Calculated properties

- FeNiPd in I4mm, #107: r²SCAN volume dependence of the magnetic moment, ∂ln m/∂ln V 0.48, modulus of hydrostatic compression 186 GPa
- Ba6PdAu in P-31c: r²SCAN volume dependence of the magnetic moment, ∂ln m/∂ln V -0.16, modulus of hydrostatic compression 13.1 GPa
- VMnIrGa in I-4m2, #119: r²SCAN volume dependence of the magnetic moment, ∂ln m/∂ln V 1.61, modulus of hydrostatic compression 170 GPa
- Ta2Mn3Fe in R-3m: r²SCAN volume dependence of the magnetic moment, ∂ln m/∂ln V 2.21, modulus of hydrostatic compression 172 GPa